Calculated properties

## thermal atomic layer deposition of Pt on Pt(111) using Pt(CH3)2(CO)2 and 1,3-cyclohexadiene, doses: 10 Pa for 2 s then 100 Pa for 10 s, with 5 s purges, chd: 1,3-cyclohexadiene
a mean-field microkinetic model on optB88-vdW//rev-vdW-DF2 (worse than guessing on published processes) results
remark: this model missed its lab check; the model has no sink for the precursor's carbon, so any that stays limits growth; no growth of Pt, with solid C favoured; that may be false, as this functional puts deposition too far uphill
net GPC (Pt, 100 °C): 0.074 atoms/nm²